Computed values

monoclinic BiSbTe$_{2}$O$_{7}$ (#5) / GGA-PBEsol (remark: doubtful: the cell and its end members may not have kept one structure) / enthalpy of mixing ΔH$_{mix}$ from the C2/m end members Bi$_{2}$Te$_{2}$O$_{7}$ and Sb$_{2}$Te$_{2}$O$_{7}$ -5.746 meV per atom